Crystal; Symmetry; Case; Functional; Remark; Result
the aqueous cleavage of the Ga-N bond of [Ga(OH)3-NH2]⁻ (a cluster model of GaN in an alkali) by HF with H3O⁺; -; 3 further explicit waters, etchant at 1 mol/L, its parts already together, a path on which the metal first binds the new group; ωB97M-V/SMD//B3LYP-D4; "this method missed its lab check; the metal has fewer neighbors than in many solids, so may react far more easily than its film; the metal may hold too few waters; ωB97M-V's barriers on metals are below measured ones"; "ΔG‡(25 °C, largest rise from reactants or any earlier minimum) 35.0 kJ/mol; base-10 logarithm of the per-bond Eyring rate in s⁻¹ at 25 °C and a pre-associated etchant concentration of 1 mol L⁻¹ 6.7"
second transition state of the Si-N bond-breaking wet-etch reaction between aqueous HF and SiF₃-NHSiH₃ (SiN_x cluster model); -; "3 further explicit waters, etchant at 1 mol/L, associative path; at this point: 2 H transfers"; B3LYP-D4/C-PCM; -; "length of the Si–N bond to the leaving group 1.783 Å; absolute value of the imaginary frequency 902 cm^-1"
gas-phase dissociation IrCp(CO)(NH3) → Ir(CO)(NH3) + Cp; -; -; B2GP-PLYP-D3(BJ)//ωB97X-D3(BJ); not checked against measurements; bond strength (BDE, 0 K) 3.14 eV
amorphous In-Ga-Zn oxide (In:Ga:Zn = 2:1:3); -; "O atom (bonded to 2 In and 2 Zn; to 1 In and 2 Zn without the defect; 3.88 Å from the defect) at interstitial H (charge -1; as a hydroxyl; nearest metals Zn at 2.5 Å, Zn at 2.6 Å, In at 2.7 Å, In at 2.9 Å and Zn at 2.9 Å)"; HSE06 on r2SCAN geometries; "such values missed their lab check; a learned potential made the glass; it may ionize in a larger cell; metals trap two of the electrons, and in HSE06 such forms are almost never as stable as charge +1"; ¹⁷O QCC (C_Q) -2.34 MHz
RuO(Me-amd) on Ru(10-11); -; Me-amd: N,N'-dimethylacetamidinate; rev-vdW-DF2; this method missed its lab check; formation energy relative to Ru(s), CH₄(g), NH₃(g), H₂O(g) and H₂(g) 2.40 eV
Si(100)-2×1 saturated with one NH₂ and one H per dimer (NH₂ groups aligned on one side of the row); -; "band of the antisymmetric N-H stretch of NH2 bonded to Si (the higher in wavenumber of 2 such; one mode per cell) at the reacting site after the step N-H* + MoO2Cl2 → N-MoO2Cl* + HCl, 1.2 nm² cell"; rev-vdW-DF2; the product may have lower forms; average length of the bonds undergoing the stretching vibration 1.022 Å
rhodium monosilicide; P2₁3; O substituting for Rh in an off-center position; PBEsol + defect scattering theory; "not checked against measurements; only the initial slope, as a whole at.% may add far less"; residual resistivity per atomic percent in the dilute limit 392 μΩ cm per at.%
the gas-phase reaction Hf(CH3)2Cp2 + SiH3OH → Hf(OSiH3)(CH3)Cp2 + CH4; -; "second reactant: a molecular model of a lone silanol, in its smallest model; surface modeled: silica"; ωB97X-D3(BJ); -; "r(Hf–C) of the reacting bond in the first reactant 2.25 Å; Mayer's bond order for the reacting hafnium-carbon bond in the first-listed reactant 1.07; Hirshfeld charge q_Hf in reactant 1 0.53 e; bond distance d(H–O) (reactant 2, reacting bond) 0.96 Å; second-reactant Mayer bond order for the H–O bond that undergoes reaction 0.94"